{"formula": "C7H13NO2", "sg": "P-1", "xc": "HSE06", "calculated least direct gap [eV]": 6.66, "calculated band gap with spin-orbit coupling [eV]": 6.66}
{"formula": "CaMg₈Cu₄", "sg": "I4/mmm", "xc": "r2SCAN", "elastic constant (C11) [GPa]": 119, "elastic constant (C12) [GPa]": 17.0, "elastic constant (C13) [GPa]": 30.5, "elastic constant (C33) [GPa]": 103, "elastic constant (C44) [GPa]": 19.5, "elastic constant (C66) [GPa]": 16.0}
{"formula": "NiTa₂Te₂O₁₀", "sg": "P1̄", "xc": "r2SCAN+U", "hole mass (at 8° from a) [m_e]": 4.1, "hole mass (at 8° from the normal to the ac plane) [m_e]": 11}
{"formula": "Fr₂MnV₂O₆Br₂", "sg": "Cmm2", "xc": "HSE06", "sizes of the largest moments within atomic spheres (Mn) [μB]": 4.08}